First-principles data

Formula; Space group; Functional; B [GPa]
Sr8Co4Fe4O23; #44; r2SCAN+U; 127
Ti3NbIn2; #164; r2SCAN; 119
La2Ir3PtSn4; P-4m2; r2SCAN; 125
La4CoGa; #15; r2SCAN; 23.9